Calculated properties

Crystal; Symmetry; Case; Method; Remark; Result
bixbyite In2O3; -; Au atom occupying an In lattice site (Au(In)), indium site having 6 oxygen neighbours, mean distance 2.18 Å, excess of spin-up over spin-down worth 1 μB at charge +1 and 0 μB at charge 0, charge 0 relaxed to a metastable form; HISS + one-dimensional multiphonon theory with HSE06 coupling; "one charge is never the lowest (negative U); the host also self-traps holes; such values missed their lab check badly, and real capture can be far faster"; direct non-radiative multiphonon capture cross-section for holes at 300 K, defect initially in charge state 0 1.1e-16 cm²
amorphous InZnO_x (In/Zn = 5/1); -; "O atom (bonded to 4 In; 3.57 Å from the defect) at an O vacancy (charge +2; the missing O was bonded to 3 In; nearest metals In at 2.2 Å, In at 2.4 Å, In at 2.7 Å, Zn at 2.9 Å and In at 3.4 Å)"; LAK on r2SCAN geometries; "such values missed their lab check; a learned potential made the glass"; ¹⁷O quadrupolar coupling constant C_Q 2.23 MHz
YAG (Y3Al5O12); Ia-3d, No. 230; Na atom occupying an Al lattice site (Na(Al)), lattice site of multiplicity 16 and Wyckoff letter a, bonded to 6 O, bond lengths averaging 1.92 Å; HSE06; -; "Na–O nearest-neighbour bond length for charge 0 2.08 angstrom; off-center displacement of Na (charge state 0) 0.29 angstrom; Na–O nearest-neighbour bond length for charge -2 2.20 angstrom; off-center displacement of Na (charge state -2) 0.00 angstrom"
gaseous SiOF2; -; name: difluorooxosilicon; binary-encounter-Bethe (BEB) theory on G0W0 levels//ωB97X-D3(BJ); not checked against measurements; "total electron-impact ionization cross section at 15 eV 0.317 Å²; total electron-impact ionization cross section at 20 eV 1.20 Å²; total electron-impact ionization cross section at 30 eV 3.11 Å²; total electron-impact ionization cross section at 50 eV 5.13 Å²; total electron-impact ionization cross section at 70 eV 5.91 Å²; total electron-impact ionization cross section at 100 eV 6.20 Å²"
α-Al2O3; -; Mn atom occupying an Al lattice site (Mn(Al)), charge -1, spin 5/2, about C3 symmetry, nucleus: Al with 6 O at 1.81 to 1.98 Å, 3.63 Å from the atom with the most spin, mean of 3 alike; r2SCAN on HSE06 geometries; -; "²⁷Al quadrupolar coupling constant -3.99 MHz; Voronoi spin population of the atom 0.002 electrons"
wurtzite GaN; P63mc, No. 186; S–Li defect pair (S(N)–Li(Ga)), total magnetization (μB): 2 for q = +1, 1 for q = 0; DD-r2SCAN; such values missed their lab check; "vertical optical emission energy, conduction band to defect, charge +1 before capture 2.30 eV; E_opt (vertical), hole photoionization to the valence band from charge +1 1.39 eV"
zinc-blende InP; F-43m, No. 216; vacancy–C defect pair (V(P)–C(P)), in the q = 0 charge state; r2SCAN; "such values missed their lab check, which had only other elements; one k-point can split like atoms by about 0.3 eV"; "initial-state In 3d core-level shift ΔE_B with respect to the perfect crystal for the atom at 1.6 Å from the defect centre 0.30 eV; initial-state In 3d core-level shift ΔE_B with respect to the perfect crystal for the atom at 3.0 Å from the defect centre -0.23 eV; initial-state In 3d BE shift vs. pristine bulk (one atom at 3.1 Å from the defect center, lower-valued of 2 distinct environments there) -0.16 eV; initial-state ΔE_B(In 3d) w.r.t. perfect crystal (one atom at r = 3.1 Å from defect center, higher-valued of 2 site types at this r) 0.44 eV; initial-state P 2p core-level shift ΔE_B with respect to the perfect crystal for the atom at 3.4 Å from the defect centre 0.06 eV; initial-state In 3d core-level shift ΔE_B with respect to the perfect crystal for the atom at 3.5 Å from the defect centre 0.66 eV"
Cl-covered Ge(001)-2×1; -; "reaction BH3(g) + Cl* → BH2* + HCl(g) (exchange with a surface group; the two bonds swap partners) at a surface Ge atom, in-plane supercell area 2.56 nm²"; RPBE//r2SCAN+rVV10; not checked against measurements; "adsorption energy before reaction (negative if bound) 0.19 eV; reaction energy after desorption of the gaseous product, relative to the separated reactants 0.16 eV"
diffusion of the pair of substitutional Sb and a vacancy on Si sites along the (103)[010] symmetric tilt grain boundary in C11b MoSi2; -; -; RPBE; not checked against measurements; "migration barrier along [010] 1.55 eV; migration barrier along [-301] 2.35 eV; minimum migration barrier over directions, relative to the bulk value 0.66 eV; migration barrier in the easiest direction minus the bulk's, plus the segregation energy -0.56 eV"
β-Si3N4(0001) with 6.0 NH2/nm² and 6.0 NH/nm²; -; "band of the antisymmetric N-H stretch of NH2 bonded to Hf (the lower in wavenumber of 2 such; one mode per cell) at the reacting site before the step N-HfCl(NH2)2* + NH3 → N-Hf(NH2)3* + HCl (earlier: HfCl4 binds at N-H and loses Cl as HCl, then NH3 replaces the grafted group's Cl with NH2, releasing HCl (twice)), 1.5 nm² per periodic cell"; r2SCAN+rVV10; -; "mean bond length ⟨r⟩ of the stretching bonds 1.019 angstrom; k_∥ (Cartesian, interatomic, along the bond) 39.7 eV/Å²"
In-Ga-Zn oxide (amorphous, 2:1:3 metal atomic ratio); -; "Ga atom (bonded to 5 O; 3.40 Å from the defect) at an O vacancy holding one H (charge -1; as H on metal; the missing O was bonded to 2 In and 2 Zn; nearest metals Zn at 1.7 Å, In at 1.8 Å, Zn at 2.0 Å, In at 2.4 Å and In at 3.5 Å)"; LAK on r2SCAN geometries; "such values missed their lab check; a learned potential made the glass; it may ionize in a larger cell; metals trap two of the electrons, and in HSE06 such forms are almost never as stable as charge +1"; ⁷¹Ga quadrupolar coupling constant C_Q 16.4 MHz
sublimation 1/2 Os2(C5Me5)2H4(s) → OsC10H17(g); -; crystalline molecular solid, P2/c symmetry, primitive-cell Z = 2; PBE0-D4//rev-vdW-DF2; the same calculation in rev-vdW-DF2 missed its lab check on differences between like compounds; "energy of sublimation in the static-lattice approximation 322.8 kJ mol⁻¹; enthalpy change on sublimation at 298 K 316.2 kJ mol⁻¹"
W-doped Zn2SnO4 (P4122), 12.5% W_Sn, 1.5×10²¹ cm⁻³; -; neutral dopants in a periodic supercell, undoped r2SCAN lattice parameters, without SOC; r2SCAN; "not checked against measurements; dopant states pin the Fermi level, so the carrier count is an estimate"; "shift of the valence band maximum on doping, referenced to the host atomic cores -0.032 eV; unfolded weight at the valence band edge E_v 98 %; W-projected weight of the valence-band edge 0.2 %; VB edge exchange splitting (minority spin minus majority spin) 0.013 eV; doping-induced conduction band edge shift (aligned at the host cores) 0.107 eV; band-unfolding weight of the CBM state 92 %"
HfO2:Sn (Pca2₁, Sn on 6.25% of cation sites); -; (001) film, biaxial strain ε = 0%, one Hf30Sn2O64 quasirandom cell, lowest-lying unconstrained +P to −P path found, 32 f.u.; PBEsol; not checked against measurements; switching barrier E_b 36.5 meV per formula unit
HI adsorbed on Si-terminated tetragonal WSi2(112) precovered with 14.5 F per nm²; -; 1.24 nm² cell; optB88-vdW//rev-vdW-DF2; "the same calculation in rev-vdW-DF2 missed its lab check on clean surfaces; the surface itself rearranges; the layer rearranges into a lower form than its reference; an adsorbed state may be short-lived; the layer has a lower arrangement that the search missed; may include a further rebuilding of the surface"; shift in adsorption energy vs. the clean surface (positive if weaker) 0.05 eV
cubic diamond (C); -; Cu in an interstitial position (Cu(i)), q = -2, 1 unpaired spin; PBEsol; from a small supercell, whose images affect the defect strongly; "on-site force constant of Cu along the softest direction 9.5 eV/Å²; on-site force constant of Cu along the intermediate principal axis 35.2 eV/Å²; on-site IFC of Cu (stiffest axis) 50.9 eV/Å²"
the aqueous cleavage of the Ti-O bond of TiF3-OTi(OH)3 (a cluster model of TiO2) by H3PO4; -; 3 further explicit waters, etchant at 1 mol/L, a path on which the metal first binds the new group; PBE0-D3(BJ)/SMD//B3LYP-D4; "this method missed its lab check; includes the metal's uptake of water; the metal may hold too few waters; forms with a further bridge, which can be much lower, were left out"; G(product complex) − G(separated reactants) at 25 °C -27.3 kJ mol⁻¹
reaction AlH3(N(CH3)3)* → AlH3* + N(CH3)3* on Al-terminated Al3Ti(110) precovered with 3.6 CH3CH(CH3)O per nm²; -; slab cell with a surface area of 1.4 nm²; harmonic transition-state theory on optB88-vdW//rev-vdW-DF2; "the same calculation in rev-vdW-DF2 missed its lab check on clean surfaces' barriers; the layer rearranges into a higher form than its reference, and a lower one may exist; the barrier may be far too high, as the top wasn't joined to the reactant; no saddle, as the path falls straight to the products; may be too fast, as any rise to the separated fragments isn't counted"; "log10 k_fwd (s⁻¹) at 200 °C 7.0; log10 k_fwd (s⁻¹) at 300 °C 8.1; log10 k_fwd (s⁻¹) at 400 °C 8.8; log10 of the reactive sticking probability at 300 °C, assuming no blocking by the layer -4.1"
SiO2 on Si(001) (model 3); -; Si dangling bond (backed by three Si, a centre of the Pb family) with added O near the interface, 0.9 Å into the Si from interface 1; r2SCAN; "one site in one model; the site was built around H, so may be tight; a lower structure may be missing; the passivant also bonds to other atoms; includes a wider rearrangement of the stack; its rebonding leaves an atom further out short of a bond; not checked against measurements"; "E_b(O) at constant q = 0 (vs. free O atom, E_b > 0 means bound) 7.70 eV; E_b(O) at constant q = -1 (vs. free O atom, E_b > 0 means bound) 7.37 eV; E_bind (isolated O atom reference, E_F = E_V + E_g/2 of Si, > 0 if bound) 7.70 eV; binding energy E_b with respect to a free O atom (E_F at the Si CBM, E_b > 0 if bound) 7.54 eV"
Mn_6/RuAl(110) (clean surface); -; most favorable adsorption geometry found, cluster unreacted with the surface; PBEsol; the same calculation in r2SCAN+rVV10 missed its lab check; "energy per atom to break the cluster up completely into isolated adatoms on the surface 0.20 eV; reaction energy for cluster(N) → cluster(N−1) + isolated adatom, all adsorbed 0.18 eV; energy released per atom on forming the adsorbed cluster from free gas-phase atoms (positive if exothermic) 4.09 eV; fragmentation energy into adsorbed clusters of 3 and 3 atoms 0.72 eV"
Al0.67Sc0.33N with dual cation substitution by Mg (2.08%) and Si (2.08%) in the layered-hexagonal (h-BN-type) phase, layers held planar; -; zero external stress, random alloy modelled by one Al30Sc16SiMgN48 SQS; HSE06 on r2SCAN+rVV10 geometries; not checked against measurements; energy relative to the wurtzite phase 73.9 meV per formula unit
interstitial O near the interface of SiO2 on Si0.75Ge0.25(110) strained to Si; -; 0.3 Å into the Si0.75Ge0.25 from interface 1, bonded to 2 Si at charge 0, bonded to 2 Si at charge -2; HSE06; "one site in one model; one charge is only metastable; this method missed its lab check"; "energy of the 0/-2 transition level relative to the valence-band edge of Si0.75Ge0.25 2.44 eV; trap level (0/-2) below E_C of Si0.75Ge0.25 -1.54 eV; thermodynamic charge-state transition energy (0/-2) measured from the valence band top of amorphous SiO2 6.25 eV; depth of the (0/-2) defect level below the conduction band edge of amorphous SiO2 1.22 eV"
beta-Ga2O3; C2/m, No. 12; vacancy–Sn defect pair (V(Ga)–Sn(Ga)), charge 0, spin 1, on the Ga site with 4 O at a mean 1.84 Å and the Ga site with 4 O at a mean 1.84 Å, about C2h symmetry, nucleus: Ga with 6 O at 1.92 to 2.08 Å, 1.98 Å from the atom with the most spin, mean of 4 alike; r2SCAN on HSE06 geometries; "the isotropic part lacks core polarization; in a test radical the isotropic part was over 25% off the all-electron value"; "gallium-69 contact hyperfine constant -44.4 MHz; ⁶⁹Ga anisotropic hyperfine parameter b (A∥ = a + 2b) -0.34 MHz"
Ta5N6; P63/mcm; Au migration by the interstitial mechanism; r2SCAN; -; "net Bader charge of the Au atom in the transition state 0.19 e; magnetic moment of Au at the transition state 0 μ_B; relaxation volume ΔV_rel at the transition state 25.0 Å³; nearest gold-nitrogen distance at the transition state 1.91 angstrom"
NiAl; Pm-3m; free-standing 5.06 nm thick (110) film, 25 atomic layers, 300 K, current along [001], by projection on atomic spheres; r2SCAN; -; "proportion of the total ballistic conductance G_bal on the Al and Ni atoms of plane 7 from the top 3.9 %; proportion of the total ballistic conductance G_bal on the Al and Ni atoms of plane 8 from the top 3.9 %; proportion of the total ballistic conductance G_bal on the Al and Ni atoms of plane 9 from the top 3.9 %; proportion of the total ballistic conductance G_bal on the Al and Ni atoms of plane 10 from the top 3.9 %; proportion of the total ballistic conductance G_bal on the Al and Ni atoms of plane 11 from the top 3.9 %; proportion of the total ballistic conductance G_bal on the Al and Ni atoms of plane 12 from the top 3.9 %"
F-modified Mo(100) (2.5 F nm⁻² added to the bare surface); -; recoil ejection of MoF from the surface, outward normal recoil on the MoF moiety as a whole, bridging ligands shared with neighbours included, surface coordination 9 Mo-Mo/1 F-Mo, Mo 1.67 Å down from the highest atom, 0.79 nm² surface cell, 0 K, 7.908 eV, one trajectory; r2SCAN molecular dynamics; -; "atomic-sphere magnetic moment of the MoF group at t = 15.34 fs 0.00 μ_B; atomic-sphere magnetic moment of the MoF group at t = 31.86 fs 2.48 μ_B; atomic-sphere magnetic moment of the MoF group at t = 50.37 fs 3.11 μ_B; atomic-sphere magnetic moment of the MoF group at t = 73.57 fs 3.62 μ_B; atomic-sphere magnetic moment of the MoF group at t = 96.45 fs 3.67 μ_B; atomic-sphere magnetic moment of the MoF group at t = 128.17 fs 3.90 μ_B"
pristine TiN(100); -; reacted CF (split into C (on N and Ti) and F (on Ti)), surface coverage 0.86 nm⁻²; r2SCAN on r2SCAN+rVV10 geometries; other products may be lower; work function Φ of the adsorbate/substrate system 3.73 eV
HfZrO4; Pc; Si on Hf's site, net spin 0 μB at charge 0 and 1 μB at charge -1, in a metastable form at charge -1; HISS + one-dimensional multiphonon theory with HSE06 coupling; "it has rearranged away from the named sites; from an extrapolated curve; such values missed their lab check badly, and real capture can be far faster"; direct nonradiative multiphonon electron capture cross section at T = 300 K, initial charge state 0 3.7e-15 cm²
amorphous Al2O3 on single-layer MoS2; -; "Mo atom (bonded to 5 S at 2.37 to 2.39 Å; 2.4 Å from the defect's centre; 2.9 Å into the monolayer MoS2 from the other interface) at an S vacancy (charge -2; spin moment 2 μB; 1.6 Å into the monolayer MoS2 from the interface) in a stack"; r2SCAN ΔSCF on HSE06+D3(BJ) geometries; "atoms' shifts narrowly missed their lab check; one small model of the interface; the mean of any spin-split line"; change in the same atom's Mo 3d binding energy on introducing the defect -1.60 eV
enol tautomer of hexafluoroacetylacetone adsorbed on the bare In0.5Ga0.5As(110) surface; -; not dissociated, surface concentration 0.69E14 cm-2; rev-vdW-DF2//r2SCAN+rVV10; "the same calculation in r2SCAN+rVV10 missed its lab check; the alloy is an ordered stand-in"; E_slab+ads − E_slab − E_ads,free -0.77 eV
tetragonal Ru2Al3; I4/mmm, No. 139; site-exchange disorder, long-range order parameter S = 0.90 (S = 1 fully ordered, S = 0 fully random), ferromagnetic starting moments; LDA on PBEsol geometries; relaxed without spin; "N(E_F) 0.35 states/(eV atom); E − E_perfect per atom 0.085 eV atom⁻¹"
reaction Rh(Me-amd)(CO)2* → Rh(CH3NC(CH3)NCH2)(CO)2* + H* on Rh(111) precovered with 10.2 H per nm²; -; 1.57 nm² cell, Me-amd: N,N'-dimethylacetamidinate; harmonic transition-state theory on r2SCAN+rVV10//rev-vdW-DF2; "the same calculation in rev-vdW-DF2 missed its lab check on clean surfaces' barriers; a ligand is bound by another atom than usual; the slab's lower magnetic state isn't used; may be too fast, as any rise to the separated fragments isn't counted"; "log10 k_fwd (s⁻¹) at 200 °C 6.5; log10 k_fwd (s⁻¹) at 300 °C 7.9; log10 k_fwd (s⁻¹) at 400 °C 8.9"